* WMo2VS8 in Pmm2, #25, biaxially strained by -2.25% in the (100) plane, cell otherwise fixed: PBE+D3(BJ) N(E) within ~0.4 eV of EF 0.243 states/eV per atom, elastic strain energy 9.995 meV per atom, mean in-plane stress (negative in compression) -4.161 GPa